1. CMo (P-6m2), Zn impurity, chemical potentials bounded by the elemental phases or spontaneous vacancy formation, competing compounds not considered: PBEsol on r2SCAN geometries (remark: the same calculation in r2SCAN missed its lab check; this route is in doubt) activation energy for Mo-vacancy-mediated diffusion at equilibrium under Mo-rich conditions, referenced to the most stable site 8.70 eV, Q (V_Mo mechanism, equilibrium, C-rich, from the most stable site) 8.25 eV
2. Mo3Si (Pm-3n), Ti impurity, chemical potentials bounded by the elemental phases or spontaneous vacancy formation, competing compounds not considered: RPBE on r2SCAN geometries (remark: the same calculation in r2SCAN missed its lab check) activation energy for Mo-vacancy-mediated diffusion at equilibrium under Mo-rich conditions, referenced to the most stable site 5.01 eV, Q (V_Mo mechanism, equilibrium, Si-rich, from the most stable site) 4.60 eV
3. MoN (Pnma), Y impurity, chemical potentials bounded by the elemental phases or spontaneous vacancy formation, competing compounds not considered: r2SCAN meta-GGA (remark: this method missed its lab check; the perfect host can distort, which makes this less sure; this route is in doubt) activation energy for Mo-vacancy-mediated diffusion at equilibrium under Mo-rich conditions, referenced to the most stable site 3.42 eV, Q (V_Mo mechanism, equilibrium, N-rich, from the most stable site) 2.39 eV
4. Mo3Al (Pm-3n), dissolved Na, rich limits set by the pure elements or spontaneous vacancies, ignoring other compounds: PBEsol on r2SCAN geometries (remark: the same calculation in r2SCAN missed its lab check; this route is in doubt) activation energy for Mo-vacancy-mediated diffusion at equilibrium under Mo-rich conditions, referenced to the most stable site 6.12 eV, Q (V_Mo mechanism, equilibrium, Al-rich, from the most stable site) 5.54 eV